Computed values

compound	symmetry	functional	result
orthorhombic LaAsS	Pnma	DFT-r2SCAN	nearest neighbours (As–As) 2.48 Å; nearest neighbours (La–S) 2.92 Å
cubic VCdCs2Br6	Fm-3m	r²SCAN+U+rVV10	nearest neighbours (V–Br) 2.66 Å; nearest neighbours (Cd–Br) 2.75 Å; nearest neighbours (Cs–Br) 3.82 Å